Simulation summary

| formula | space group | system | theory | remark | result |
|---|---|---|---|---|---|
| layered hexagonal (held flat) AlN with Mg on 16.7% of the cation sites and Ge on 16.7% of the cation sites | - | stress-free, one quasi-random Al32Mg8Ge8N48 cell | HSE06 on r2SCAN+rVV10 geometries | not checked against measurements | E − Ewz 252.3 meV per formula unit |
| baddeleyite (O₂Zr) | - | vanadium atom occupying a Zr lattice site, charge 0, spin 1/2, about C1 symmetry, nucleus: Zr with 7 O at 2.07 to 2.28 Å, 3.31 Å from the atom with the most spin | HSE06 | hardly checked against measurements for such a metal; the isotropic part is numerically unsure by about 3 MHz; the isotropic part lacks core polarization | isotropic component of the ⁹¹Zr hyperfine tensor -7.58 MHz |
| fluorine-on-oxygen substitutional defect in amorphous indium-gallium-zinc oxide (In:Ga:Zn molar ratio of 10:1:1) | - | Fermi level at the conduction band minimum, against ½F2 and ½O2 | DD-PBE0 | a learned potential made the glass; not checked against measurements; some sites trap no further electrons | root-mean-square deviation of the formation energy from its site average, charge +1 0.31 eV |
| bimolecular gas-phase insertion step SiCl₂ + IrH(CO)₄ → Ir(SiHCl₂)(CO)₄ | - | - | PBE0-D3(BJ) on a saddle from the learned potential OrbMol-v2 | not checked against measurements; DFT didn't confirm this saddle | relative electronic energy ΔE of the singlet TS (separated reactants as zero) 95.9 kJ/mol |
| CH₃C(O)₂CHC(CH₃)O on Pt(111) | - | - | optB88-vdW//rev-vdW-DF2 | the same calculation in rev-vdW-DF2 missed its lab check | formation energy w.r.t. CH₄(g) + H₂O(g) + H₂(g) 5.99 eV |
| aqueous cleavage of the Si-N bond of Si(NH₂)F₂-N(SiH₃)₂ (a cluster model of silicon nitride) by the HO₂⁻ anion with its O-O bond intact | - | 3 further explicit waters, etchant at 1 mol/L, associative path | ωB97M-V/SMD//B3LYP-D4 | this method missed its lab check; the change with temperature is unreliable; probably overstates the barrier, as another protonated group would leave first; ωB97M-V's Si-N barriers are far below those from measured etch rates | Gibbs energy of activation at 80 °C taken as the largest increase from the reactants or any preceding minimum 52.0 kJ/mol; per-bond log10 TST rate (rate in s⁻¹) for 1 M etchant at T = 80 °C 5.2 |
| HfAl₂O₅ with an amorphous structure | - | reaction Hf-O + HCl → Hf-Cl + H-O of one molecule with one Hf-O bond, lowest found in a search over such bonds | PBE0-D3(BJ) on r2SCAN+rVV10 geometries | the same calculation in r2SCAN+rVV10 missed its lab check on reaction energies; a learned potential made the glass; the search is unsure in glasses with a metal; the attacked bond doesn't fully break | overall reaction energy from the free gas molecule and guest-free glass to the product (negative if downhill) -0.79 eV |
| amorphous oxide of Ga and Zn in the atomic ratio 5:1 | - | O atom (bonded to 2 Ga and 1 Zn; 3.93 Å from the defect) at interstitial H (charge +1; as a hydroxyl; nearest metals Ga at 2.5 Å, Ga at 2.6 Å, Ga at 2.6 Å, Ga at 2.7 Å and Ga at 3.3 Å) | r2SCAN | such values missed their lab check; a learned potential made the glass; includes a lasting rearrangement of the glass | ¹⁷O quadrupolar coupling constant C_Q 6.08 MHz; quadrupole asymmetry parameter η 0.84 |
| hydroxylated α-cristobalite SiO₂(101) (single silanols, 4.9 OH/nm²) | - | band of the antisymmetric Si-O stretch of OH bonded to Si (one mode per cell) at the reacting site before the step Si-O-H* + HfCl4 → Si-O-HfCl3* + HCl (earlier: SiCl4 binds at O-H and loses Cl as HCl, then H2O replaces the grafted group's Cl with OH, releasing HCl (three times)), 1.6 nm² cell | r2SCAN+rVV10 | such values missed their lab check in r2SCAN+rVV10 | ν̃_harm 982 1/cm; harmonic wavenumber with deuterium substituted for hydrogen 988 1/cm |
| SiH₃SiH₂ adsorbed on the Mo(321) surface precovered with 3.6 × 10^14 N(CH₃)₂/cm² | - | 1.11 nm² cell | r2SCAN+rVV10//rev-vdW-DF2 | the same calculation in rev-vdW-DF2 missed its lab check on clean surfaces; an adsorbed state may be short-lived; an adsorbate has partly split | change in adsorption energy relative to the clean surface (positive = weaker binding) 2.82 eV |
| Ge(100)-(2×1), with one H on each dimer atom | - | C atom (in C4H12NSi; bonded to 2 H, N and C; one of 2 alike) of the adsorbed product of the step Ge-H* + SiH2(NEt2)2 → Ge-SiH2(NEt2)* + HNEt2, coverage 0.78 per nm² | HSE06 ΔSCF on r2SCAN+rVV10 geometries | not checked against measurements; the product may have lower forms | C 1s CLS relative to the free SiH2(NEt2)2 molecule, C bound to 2 H, N and C -0.66 eV |
| chlorine-on-oxygen substitutional defect in amorphous indium-gallium-zinc oxide (In:Ga:Zn molar ratio of 1:4:1) | - | charge -1, as a chloride ion, with two electrons trapped near it, with Cl bonded to Ga at 2.25 Å, Zn at 2.55 Å, Ga at 2.58 Å | r2SCAN | a learned potential made the glass; in a larger cell the conduction band may take its electrons | highest harmonic wavenumber of the defect with the host atoms frozen 296 1/cm; q_Bader of that Cl -0.63 e |
| 4H-CSi | No. 186 | Si vacancy adjacent to a F interstitial defect, in its lowest form at each charge | HSE06 | the spin is unsure; not checked against measurements | min eig(Pij), elastic dipole tensor, q = -1, EF − E_VBM = 0 (positive for expansion) 7.5 eV; median eigenvalue of Pij for q = -1 and EF = Ev (positive = lattice expansion) 9.8 eV; P_max(q = -1, EF = E_VBM), largest eigenvalue of the elastic dipole tensor (positive = expansion) 14.0 eV |
| product complex of the gas-phase protolysis MoO2(acac)2 + HCl → MoO2(acac)Cl + Hacac | - | singlet; Hacac: acetylacetone (enol), acac: acetylacetonate | PW6B95-D3(BJ)//ωB97X-D3(BJ) | not checked against measurements | H − H(separated reactants) at 298 K -47.0 kJ/mol |
| a single Ru adatom at an A step (with a square microfacet), with Ni in every third site of its edge, of Ru(0001) | - | - | PBEsol | the same calculation in r2SCAN+rVV10 missed its lab check on metal adatoms; functionals disagree on its spin; the added element's arrangement is assumed | adsorption energy at the step foot, relative to the free atom (negative = bound) -7.362 eV |
| bare TiC(100) | - | ordered monolayer of the amine C4H11N (R-NH2 → RNH2*, R = butyl), 5.36 molecules per nm², 1 per cell | r2SCAN+rVV10 on rev-vdW-DF2 geometries | this kind of calculation missed its lab check; such changes were mostly too negative | work-function modification Δϕ due to the coating -2.64 eV |